WMoRh6 (space group P-6m2) by HSE (remark: doubtful: it includes the strain energy of another functional's geometry) -> E$_{f}$ -0.33 eV per atom
HfN$_{4}$NbTi$_{2}$ (space group Cmmm, No. 65) by PET-OMAD-S (machine-learned potential) -> E$_{f}$ -1.75 eV per atom
AgBaGaSn$_{2}$ (space group I4mm, No. 107) by GGA-PBEsol -> E$_{f}$ -0.49 eV per atom
RhScTi (space group P$\bar{6}$2m, No. 189) by OFR2 -> E$_{f}$ -0.61 eV per atom